Calculated properties

Calculations on TbNi2B2(11-1) surface (space group C2/c, no. 15) (outermost layer Tb, subsurface Ni) with DFT-r2SCAN yield a surface energy of 1.81 J/m2.
With DFT-r2SCAN, we obtain for a (010) slab of Mn<sub>5</sub>Co (space group No. 65) (terminated by 2 Mn over MnCo) a surface energy of 1.63 J/m2.
With DFT-r2SCAN, we obtain for a (100) slab of rock-salt dysprosium monoselenide (terminated by DySe over DySe) a surface energy of 0.49 J/m2.
With DFT-r2SCAN, we obtain for a (001) slab of beta-BaZn<sub>2</sub>P<sub>2</sub> (terminated by a half layer of Ba over P) (remark: The ionisation energy lies outside the usual range, so it may be wrong) a surface energy of 0.59 J/m2.
With DFT-r2SCAN, we obtain for a (111) slab of ZrIr (space group No. 221) (terminated by a half layer of Ir over Zr) a surface energy of 1.69 J/m2.
With DFT-r2SCAN, we obtain for a (111) slab of A15 Mo<sub>3</sub>Pt (space group No. 223) (terminated by a half layer of Pt over 3 Mo) a surface energy of 2.90 J/m2.
Calculations on a (111) slab of L21 Ru<sub>2</sub>TiSi (terminated by a half layer of Ti over Ru) with DFT-r2SCAN yield a surface energy of 3.20 J/m2.
With DFT-r2SCAN, we obtain for a (010) slab of low-temperature Ru<sub>2</sub>Ge<sub>3</sub> (terminated by 2 Ge over 2 Ru) a surface energy of 2.19 J/m2.
With DFT-r2SCAN, we obtain for a (10-11) slab of AlB2-type ytterbium diboride (terminated by B over Yb) a surface energy of 1.66 J/m2.
Calculations on the (11-20) surface of Rb2LiGaF6 (space group R-3m) (ending in 2 F over Rb2LiGaF2) with DFT-r2SCAN yield a surface energy of 0.40 J/m2.
Calculations on the (101) surface of Rb2BiMoO4(PO4) (space group Ibca) (ending in half a plane of O over O, half a plane of O and Rb) with DFT-r2SCAN yield a surface energy of 0.38 J/m2.
With r²SCAN+rVV10, we obtain for a (10-10) slab of zinc telluride (space group No. 181) (terminated by a half layer of Zn<sub>2</sub>Te<sub>2</sub> over ZnTe) a surface energy of 0.41 J/m2. In the lab, ZnTe (F-43m) shows a surface energy of 0.56 J/m² ((110) face, fracture energy, fracture experiments).
With r²SCAN+rVV10, we obtain for the (100) surface of Cs2MoS4 (space group Pnma) (ending in CsS over CsS2) a surface energy of 0.26 J/m2.
Calculations on the (001) surface of SrPdIn (space group Pnma) (ending in In over Pd) with DFT-r2SCAN yield a surface energy of 0.94 J/m2.
Calculations on a (100) slab of SrNi<sub>2</sub>V<sub>2</sub>O<sub>8</sub> (space group No. 110) (terminated by V over O) with r²SCAN+U yield a surface energy of 1.29 J/m2.
Calculations on a (0001) slab of calcium titanium phosphate (space group No. 148) (terminated by Ti over 3 O) with DFT-r2SCAN yield a surface energy of 1.14 J/m2.
With DFT-r2SCAN, we obtain for a (010) slab of CsUO<sub>2</sub>(SeO<sub>3</sub>)Cl (space group No. 14) (terminated by Cl over O, O, USe, 2 O and O) a surface energy of 0.26 J/m2.
With r²SCAN+rVV10, we obtain for the (201) surface of Ba3AlAs3 (space group Cmce) (ending in Ba over As, Ba, As, Al, Ba, As and Ba) a surface energy of 0.69 J/m2.
With DFT-r2SCAN, we obtain for the (001) surface of Sr2Au3InGe4 (space group P-4m2) (ending in half a plane of AuIn over Ge) a surface energy of 1.07 J/m2.
With DFT-r2SCAN, we obtain for a (001) slab of Sc<sub>2</sub>Nb<sub>3</sub>Si<sub>4</sub> (space group No. 62) (terminated by a half layer of Nb over 2 Si, Si, Si, Sc<sub>2</sub>Nb<sub>2</sub>, Sc<sub>2</sub>Nb<sub>2</sub>, Si, Si, 2 Si, 2 Nb and 2 Si) a surface energy of 2.29 J/m2.
Calculations on a (110) slab of CsCl-type LaAg (terminated by LaAg over LaAg) with DFT-r2SCAN yield a surface energy of 0.81 J/m2.
With DFT-r2SCAN, we obtain for a (100) slab of tin niobate (space group No. 15) (terminated by a half layer of Sn over O) a surface energy of 0.43 J/m2.
Calculations on a (10-11) slab of SrRu<sub>2</sub>O<sub>6</sub> (space group No. 162) (terminated by 2 O over Ru) with DFT-r2SCAN yield a surface energy of 0.88 J/m2.
Calculations on a (10-11) slab of trimagnesium dinitride (space group No. 167) (terminated by Mg over N, Mg and N) with DFT-r2SCAN yield a surface energy of 2.11 J/m2.